Crystal  Symmetry  Case  Method  Remark  Total spin moment per cell [μB]  Largest on-site spin moment [μB]
In$_7$RuSb$_8$  P-4m2, no. 115  widely separated impurity pair  hybrid DFT (HSE06)  -  2  0.675
zinc-blende magnesium selenide  F-43m, no. 216  substitutional Mn impurity at the Mg site, substitution level 1/27  DFT (r2SCAN)  -  5  4.468
Zn3PBrI2  Pm  neutral I vacancy (2-fold site), 28-atom cell  DFT (r2SCAN)  -  1  0.234
In5GaP3As3  Pm  Cd substituting for In (site 2 of 5), 1 in 10  hybrid DFT (HSE06)  doubtful  0.000  0.000